Calculated properties

r2SCAN+U predicts that Nd2CuGe2O8 [Cm] has an electrons per atom (filled shells, Ge 4p) of 1.0, a band centre from the valence band top (filled shells, Ge 4p) of -4.26 eV, an electrons per atom (filled shells, O 2p) of 5.0 and a band centre from the valence band top (filled shells, O 2p) of -2.53 eV.
DFT-r2SCAN gives Gd4Si2O7S3 [I4_1/amd] an electrons per atom (filled shells, Gd 5d) of 1.4, a band centre from the valence band top (filled shells, Gd 5d) of -3.90 eV, an electrons per atom (filled shells, Gd 4f) of 7.1, a band centre from the valence band top (filled shells, Gd 4f) of -4.29 eV, an electrons per atom (filled shells, Si 3p) of 0.9 and a band centre from the valence band top (filled shells, Si 3p) of -6.19 eV.
r2SCAN+rVV10 gives FrRb3I4 [Cmmm] an electrons per atom (filled shells, Rb 4p) of 6.0, a band centre from the valence band top (filled shells, Rb 4p) of -9.46 eV, an electrons per atom (filled shells, I 5p) of 5.7 and a band centre from the valence band top (filled shells, I 5p) of -0.43 eV.
DFT-r2SCAN predicts that YMg2Cu2 [P2_1/m] has an electrons per atom (filled shells, Y 4d) of 2.6, a band centre from the Fermi level (filled shells, Y 4d) of -1.89 eV, an electrons per atom (filled shells, Cu 3d) of 9.8 and a band centre from the Fermi level (filled shells, Cu 3d) of -3.19 eV.
r2SCAN+rVV10 gives Cs2EuAt4 [I4/mmm] an electrons per atom (filled shells, Cs 5p) of 6.0, a band centre from the valence band top (filled shells, Cs 5p) of -10.07 eV, an electrons per atom (filled shells, Eu 5d) of 1.4, a band centre from the valence band top (filled shells, Eu 5d) of -5.09 eV, an electrons per atom (filled shells, Eu 4f) of 7.0 and a band centre from the valence band top (filled shells, Eu 4f) of -0.04 eV.
DFT-r2SCAN gives Sr2Ga7Ge [P-4m2] an electrons per atom (filled shells, Ga 4s) of 1.1, a band centre from the Fermi level (filled shells, Ga 4s) of -6.71 eV, an electrons per atom (filled shells, Ga 4p) of 2.3, a band centre from the Fermi level (filled shells, Ga 4p) of -3.56 eV, an electrons per atom (filled shells, Ge 4s) of 1.4 and a band centre from the Fermi level (filled shells, Ge 4s) of -8.31 eV.
DFT-r2SCAN gives LiYCuIn [F-43m] an electrons per atom (filled shells, In 5p) of 2.9 and a band centre from the Fermi level (filled shells, In 5p) of -2.02 eV.
DFT-r2SCAN gives HoPdZn [P-62m] an electrons per atom (filled shells, Ho 5d) of 2.3, a band centre from the Fermi level (filled shells, Ho 5d) of -2.47 eV, an electrons per atom (filled shells, Pd 4d) of 9.4, a band centre from the Fermi level (filled shells, Pd 4d) of -3.62 eV, an electrons per atom (filled shells, Zn 3d) of 10 and a band centre from the Fermi level (filled shells, Zn 3d) of -7.31 eV.
DFT-r2SCAN predicts that La2Pd4ZnP3 [P-4m2] has an electrons per atom (filled shells, La 5d) of 2.2, a band centre from the Fermi level (filled shells, La 5d) of -2.82 eV, an electrons per atom (filled shells, La 4f) of 0.2, a band centre from the Fermi level (filled shells, La 4f) of -2.16 eV, an electrons per atom (filled shells, Pd 4d) of 9.2 and a band centre from the Fermi level (filled shells, Pd 4d) of -3.71 eV.
DFT-r2SCAN predicts that Ir3Zn2Ga2 [R-3m] has an electrons per atom (filled shells, Ir 5d) of 8.3, a band centre from the Fermi level (filled shells, Ir 5d) of -2.68 eV, an electrons per atom (filled shells, Zn 3d) of 10, a band centre from the Fermi level (filled shells, Zn 3d) of -7.04 eV, an electrons per atom (filled shells, Ga 4s) of 1.2 and a band centre from the Fermi level (filled shells, Ga 4s) of -7.45 eV.
DFT-r2SCAN predicts that Cu6Zn5 [Immm] has an electrons per atom (filled shells, Cu 3d) of 9.8, a band centre from the Fermi level (filled shells, Cu 3d) of -3.19 eV, an electrons per atom (filled shells, Zn 3d) of 10 and a band centre from the Fermi level (filled shells, Zn 3d) of -7.75 eV.
DFT-r2SCAN predicts that La6PdCu [I4/mmm] has an electrons per atom (filled shells, Cu 3d) of 9.7 and a band centre from the Fermi level (filled shells, Cu 3d) of -2.97 eV.
DFT-r2SCAN predicts that Nb2PdPt [Cmmm] has an electrons per atom (filled shells, Nb 4d) of 4.2, a band centre from the Fermi level (filled shells, Nb 4d) of -2.38 eV, an electrons per atom (filled shells, Pd 4d) of 9.1, a band centre from the Fermi level (filled shells, Pd 4d) of -3.76 eV, an electrons per atom (filled shells, Pt 5d) of 8.8 and a band centre from the Fermi level (filled shells, Pt 5d) of -4.12 eV.
DFT-r2SCAN gives Cs3TlV2O8 [P-3m1] an electrons per atom (filled shells, V 3d) of 3.0, a band centre from the valence band top (filled shells, V 3d) of -2.61 eV, an electrons per atom (filled shells, O 2p) of 4.9 and a band centre from the valence band top (filled shells, O 2p) of -1.58 eV.
r2SCAN+rVV10 predicts that CsBiSiS4 [P2_1/c] has an electrons per atom (filled shells, Cs 5p) of 6.0, a band centre from the valence band top (filled shells, Cs 5p) of -7.37 eV, an electrons per atom (filled shells, Bi 6s) of 2.0, a band centre from the valence band top (filled shells, Bi 6s) of -9.41 eV, an electrons per atom (filled shells, Bi 6p) of 2.1 and an electrons per atom (filled shells, Si 3p) of 2.2.
r2SCAN+rVV10 predicts that C10H8N2O3S [P-1] has an electrons per atom (filled shells, N 2p) of 3.6, a band centre from the valence band top (filled shells, N 2p) of -5.04 eV, an electrons per atom (filled shells, S 3p) of 1.5 and a band centre from the valence band top (filled shells, S 3p) of -6.25 eV.
DFT-r2SCAN gives Sc2NiCuC [P4/mmm] an electrons per atom (filled shells, C 2p) of 3.6 and a band centre from the Fermi level (filled shells, C 2p) of -3.82 eV.
DFT-r2SCAN predicts that Mg3Pd4Ga [I4/mmm] has an electrons per atom (filled shells, Pd 4d) of 9.6, a band centre from the Fermi level (filled shells, Pd 4d) of -3.41 eV, an electrons per atom (filled shells, Ga 4s) of 1.3, a band centre from the Fermi level (filled shells, Ga 4s) of -7.08 eV, an electrons per atom (filled shells, Ga 4p) of 2.6 and a band centre from the Fermi level (filled shells, Ga 4p) of -3.53 eV.
DFT-r2SCAN gives Fe2Pt6Au [C2/m] an electrons per atom (filled shells, Fe 3d) of 6.4, a band centre from the Fermi level (filled shells, Fe 3d) of -3.87 eV, an electrons per atom (filled shells, Pt 5d) of 9.0, a band centre from the Fermi level (filled shells, Pt 5d) of -3.43 eV, an electrons per atom (filled shells, Au 5d) of 9.7 and a band centre from the Fermi level (filled shells, Au 5d) of -4.84 eV.
DFT-r2SCAN gives D019 MoIr3 an electrons per atom (filled shells, Mo 4d) of 5.2, a band centre from the Fermi level (filled shells, Mo 4d) of -3.81 eV, an electrons per atom (filled shells, Ir 5d) of 7.8 and a band centre from the Fermi level (filled shells, Ir 5d) of -4.12 eV.
DFT-r2SCAN gives SrCaCuS3 [Cmcm] an electrons per atom (filled shells, Cu 3d) of 9.6, a band centre from the Fermi level (filled shells, Cu 3d) of -2.47 eV, an electrons per atom (filled shells, S 3p) of 5.2 and a band centre from the Fermi level (filled shells, S 3p) of -2.17 eV.
r2SCAN+rVV10 predicts that Cd2TeSe [P3m1] has an electrons per atom (filled shells, Cd 4d) of 10, a band centre from the valence band top (filled shells, Cd 4d) of -8.35 eV, an electrons per atom (filled shells, Te 5s) of 1.9, a band centre from the valence band top (filled shells, Te 5s) of -10.80 eV, an electrons per atom (filled shells, Te 5p) of 5.1 and a band centre from the valence band top (filled shells, Te 5p) of -1.99 eV.
DFT-r2SCAN gives Mg6Pt2Au [P-3m1] an electrons per atom (filled shells, Pt 5d) of 9.5, a band centre from the Fermi level (filled shells, Pt 5d) of -3.22 eV, an electrons per atom (filled shells, Au 5d) of 9.8 and a band centre from the Fermi level (filled shells, Au 5d) of -5.22 eV.
r2SCAN+rVV10 predicts that InI3 [C2/c] has an electrons per atom (filled shells, In 5s) of 1.1, a band centre from the valence band top (filled shells, In 5s) of -5.86 eV, an electrons per atom (filled shells, In 5p) of 1.6, an electrons per atom (filled shells, I 5p) of 5.2 and a band centre from the valence band top (filled shells, I 5p) of -1.71 eV.
r2SCAN+U+rVV10 gives TlCu2MoCl8 [P-1] an electrons per atom (filled shells, Tl 6s) of 2.0, a band centre from the valence band top (filled shells, Tl 6s) of -3.77 eV, an electrons per atom (filled shells, Tl 6p) of 0.7, an electrons per atom (filled shells, Cu 3d) of 9.6, a band centre from the valence band top (filled shells, Cu 3d) of -1.60 eV and an electrons per atom (filled shells, Mo 4d) of 4.4.
DFT-r2SCAN gives Y3Co8Ga [R3m] an electrons per atom (filled shells, Ga 4p) of 2.6 and a band centre from the Fermi level (filled shells, Ga 4p) of -3.12 eV.
DFT-r2SCAN gives ZrAg4Zn5 [P4/mmm] an electrons per atom (filled shells, Zr 4d) of 3.6, a band centre from the Fermi level (filled shells, Zr 4d) of -1.58 eV, an electrons per atom (filled shells, Ag 4d) of 9.9, a band centre from the Fermi level (filled shells, Ag 4d) of -5.34 eV, an electrons per atom (filled shells, Zn 3d) of 10 and a band centre from the Fermi level (filled shells, Zn 3d) of -7.64 eV.
r2SCAN+rVV10 gives Sb(SH)S [Pnma] an electrons per atom (filled shells, Sb 5s) of 1.9, a band centre from the valence band top (filled shells, Sb 5s) of -7.81 eV, an electrons per atom (filled shells, Sb 5p) of 2.3, an electrons per atom (filled shells, H 1s) of 0.5, a band centre from the valence band top (filled shells, H 1s) of -5.29 eV and an electrons per atom (filled shells, S 3p) of 4.6.
DFT-r2SCAN gives RbNaOs2O8 [C2/m] an electrons per atom (filled shells, Rb 4p) of 6.0, a band centre from the valence band top (filled shells, Rb 4p) of -10.99 eV, an electrons per atom (filled shells, Os 5d) of 4.8, a band centre from the valence band top (filled shells, Os 5d) of -7.53 eV, an electrons per atom (filled shells, O 2p) of 4.7 and a band centre from the valence band top (filled shells, O 2p) of -5.03 eV.
DFT-r2SCAN gives Sc5ZrSn3 [P6_3/mcm] an electrons per atom (filled shells, Sn 5p) of 3.3 and a band centre from the Fermi level (filled shells, Sn 5p) of -2.68 eV.
DFT-r2SCAN predicts that Sc3MnSi3 [C2/m] has an electrons per atom (filled shells, Sc 3d) of 1.9, a band centre from the Fermi level (filled shells, Sc 3d) of -1.84 eV, an electrons per atom (filled shells, Mn 3d) of 5.8, a band centre from the Fermi level (filled shells, Mn 3d) of -2.68 eV, an electrons per atom (filled shells, Si 3p) of 3.2 and a band centre from the Fermi level (filled shells, Si 3p) of -3.14 eV.
r2SCAN+rVV10 gives TlSb3S5 [P21/c] an electrons per atom (filled shells, S 3p) of 4.6 and a band centre from the valence band top (filled shells, S 3p) of -2.39 eV.